HSE12s gives Cs$_6$AlSb$_3$ (space group P2$_1$/m) a computed smallest direct gap of 1.163 eV.
r2SCAN+D3(BJ)-ATM gives the RuNbO$_4$ (100) surface (space group P$\bar{4}$2$_1$m) (t$_{film}$ = 9.6 Å) (remark: doubtful: the gap is so narrow that the bands may be crossed or inverted) a computed smallest direct gap of 0.069 eV.